First-principles data

CpH adsorbed on Sc/Si-terminated ScSi(010) (axes c < a < b) / detailed balance with unit sticking on r²SCAN+rVV10//rev-vdW-DF2 (remark: the same calculation in rev-vdW-DF2 missed its lab check on binding energies) / log10 of the desorption rate constant in s⁻¹ (200 °C): 0.9 / log10 of the desorption rate constant in s⁻¹ (300 °C): 3.7 / log10 of the desorption rate constant in s⁻¹ (400 °C): 5.6
unstrained Si0.5Ge0.5(001) with an overlayer of SiO2, Ge dangling bond (backed by two Si and one Ge) (charge -1; 1.0 Å into the Si0.5Ge0.5 from the interface; nearest its centre are Ge at 0.0 Å, Si at 2.4 Å and Si at 2.5 Å) in a stack / PBEsol on HSE06 geometries (remark: atoms' shifts narrowly missed their lab check; one small model of the interface; the alloy is an ordered stand-in) / initial-state O 1s binding-energy shift caused by the defect (one atom 3.2 Å from the defect's centre): -0.24 eV / initial-state O 1s binding-energy shift caused by the defect (one atom 3.4 Å from the defect's centre): -0.27 eV / initial-state Si 2p binding-energy shift caused by the defect (one atom 3.6 Å from the defect's centre): -0.34 eV / initial-state Si 2p binding-energy shift caused by the defect (one atom 3.8 Å from the defect's centre, the lower in value of 2 sorts there): -0.34 eV / initial-state Si 2p binding-energy shift caused by the defect (one atom 3.8 Å from the defect's centre, the higher in value of 2 sorts there): -0.23 eV / initial-state Ge 2p binding-energy shift caused by the defect (one atom 3.8 Å from the defect's centre): -0.35 eV